rhombohedral Bi (-1.5% biaxial strain parallel to (0001)) was studied in DFT (PBEsol), where its wavenumber of the lowest-lying optical phonon at the Brillouin zone centre (negative if imaginary) equals 72.76 cm^-1.
Within DFT (PBE), EuGe2-type BaSi2 (shear strain of +4.5% between the [11-20] and [0001] directions) is found to have a wavenumber of the lowest-lying optical phonon at the Brillouin zone centre (negative if imaginary) of 118.2 cm^-1.
Cd2HgSe3 in I-4m2 was studied in PET-OMAD-S (machine-learned potential), where its wavenumber of the lowest-lying optical phonon at the Brillouin zone centre (negative if imaginary) equals 27.34 cm^-1.
ordered In1.5Ga0.5NAs in P-4m2 was studied in DFT (PBEsol), where its wavenumber of the lowest-lying optical phonon at the Brillouin zone centre (negative if imaginary) equals 26.85 cm^-1.
Within DFT (PBEsol), In2GaPAs2 in Cm (-1% biaxial strain parallel to (001)) is found to have a wavenumber of the lowest-lying optical phonon at the Brillouin zone centre (negative if imaginary) of 54.63 cm^-1.
Ca2BiTaO6 in P4/mmm was studied in BLYP, where its wavenumber of the lowest-lying optical phonon at the Brillouin zone centre (negative if imaginary) equals -254.6 cm^-1.
Within DFT (PBE), TaNbCN in P4/mmm is found to have a wavenumber of the lowest-lying optical phonon at the Brillouin zone centre (negative if imaginary) of 119.4 cm^-1.
Within Tersoff (force field), ordered Ge0.625Si0.375 in P3m1 (uniaxial strain ∥ [11-20]: -2.4%, transverse dimensions constant) is found to have a wavenumber of the lowest-lying optical phonon at the Brillouin zone centre (negative if imaginary) of 79.12 cm^-1.
Within DFT-LDA, NiClI in R3m (at 4 GPa) is found to have a wavenumber of the lowest-lying optical phonon at the Brillouin zone centre (negative if imaginary) of 125.0 cm^-1.
Within DFT (PBE), anatase-type SnO2 in I41/amd is found to have a wavenumber of the lowest-lying optical phonon at the Brillouin zone centre (negative if imaginary) of 132.6 cm^-1.
Within Stillinger-Weber (force field), an ultrathin sheet of ordered W0.5Mo0.5Te2 is found to have a wavenumber of the lowest-lying optical phonon at the Brillouin zone centre (negative if imaginary) of 87.84 cm^-1.
Within SevenNet-0 (machine-learned potential), Ge in Ia-3 (at 2 GPa) is found to have a wavenumber of the lowest-lying optical phonon at the Brillouin zone centre (negative if imaginary) of 48.60 cm^-1.
Within SevenNet-l3i5 (machine-learned potential), In2CO in P3m1 is found to have a wavenumber of the lowest-lying optical phonon at the Brillouin zone centre (negative if imaginary) of 83.73 cm^-1.
Within MACE-MPA-0 (machine-learned potential), CuO in P42/mmc is found to have a wavenumber of the lowest-lying optical phonon at the Brillouin zone centre (negative if imaginary) of 141.6 cm^-1.
V2CoIrSi8 in R3m was studied in PET-OMat-S (machine-learned potential), where its wavenumber of the lowest-lying optical phonon at the Brillouin zone centre (negative if imaginary) equals 76.60 cm^-1.
Within PET-MAD-S 1.6 (machine-learned potential), ordered Zr0.5Ti0.5Ge in Amm2 is found to have a wavenumber of the lowest-lying optical phonon at the Brillouin zone centre (negative if imaginary) of 60.43 cm^-1.